HISS gives a Ga vacancy plus added H near the amorphous SiO₂/amorphous InGaZnO₄ interface (2.6 Å from interface 1 on the amorphous InGaZnO₄ side) (remark: one site in one model; the same calculation in HSE06 missed its lab check) a defect level (+1/0) above EV of a-InGaZnO₄ of 1.78 eV.

TASK predicts that oxygen vacancy with 2 incorporated chlorine atoms near the interface of amorphous Al₂O₃ on amorphous InGaZnO₄ (0.6 Å from interface 1 on the amorphous Al₂O₃ side) (remark: one site in one model; one charge is only metastable; the glass itself may hold the carrier; the same calculation in HSE06 missed its lab check) has a defect level (+2/+1) above EV of a-InGaZnO₄ of -0.16 eV, a defect level (+2/0) above EV of a-InGaZnO₄ of -0.29 eV and a defect level (+1/0) above EV of a-InGaZnO₄ of -0.42 eV.